Simulation summary

PBEsol predicts that SrNb2S4 (space group Imm2) (temperature: 300) has a largest principal value of the PBEsol BTE lattice thermal conductivity tensor at room temperature of 14.05 W/m-K, a PBEsol lattice thermal conductivity along the least conductive direction at room temperature of 5.64 W/m-K, a κ$_{L}$,max/κ$_{L}$,min (PBEsol, 300 K) of 2.5, an orientation-averaged κ$_{ph}$ at room temperature with all elements monoisotopic, from PBEsol Boltzmann transport of 10.09 W/m-K, an average fractional linewidth Γ/ω at room temperature from the phonon BTE with PBEsol force constants of 0.7 % and a PBEsol BTE phonon MFP at 50% thermal conductivity accumulation at room temperature of 45.6 nm. PBEsol predicts that PtPrSb (space group F$\bar{4}$3m) (temperature: 300) has a largest principal value of the PBEsol BTE lattice thermal conductivity tensor at room temperature of 2.85 W/m-K, an orientation-averaged κ$_{ph}$ at room temperature with all elements monoisotopic, from PBEsol Boltzmann transport of 2.85 W/m-K, a four-phonon scattering fraction for heat-carrying phonons at room temperature (BTE, PBEsol) of 12 % and a PBEsol BTE phonon MFP at 50% thermal conductivity accumulation at room temperature of 56.8 nm. PBEsol gives NaTa(BO3)2 (space group R-3) (temperature: 300) a largest principal value of the PBEsol BTE lattice thermal conductivity tensor at room temperature of 6.91 W/m-K, an orientation-averaged κ$_{ph}$ at room temperature with all elements monoisotopic, from PBEsol Boltzmann transport of 5.21 W/m-K, a four-phonon scattering fraction for heat-carrying phonons at room temperature (BTE, PBEsol) of 13 % and a PBEsol BTE phonon MFP at 50% thermal conductivity accumulation at room temperature of 23.1 nm. PBEsol gives GaZn$_{2}$SbN$_{4}$ (space group Pc) (temperature: 300) a largest principal value of the PBEsol BTE lattice thermal conductivity tensor at room temperature of 57.56 W/m-K, an orientation-averaged κ$_{ph}$ at room temperature with all elements monoisotopic, from PBEsol Boltzmann transport of 57.24 W/m-K, a four-phonon scattering fraction for heat-carrying phonons at room temperature (BTE, PBEsol) of 5 % and a PBEsol BTE phonon MFP at 50% thermal conductivity accumulation at room temperature of 414.8 nm.